With PBEsol on HSE06 geometries, we obtain for Fe on Al's site in alpha-Al2O3 [R-3c] (charge +1, spin 1, about C1 symmetry) a total net spin on aluminum atoms of 0.03 electrons, a total net spin on iron atoms of 1.73 electrons and a total net spin on oxygen atoms of 0.25 electrons.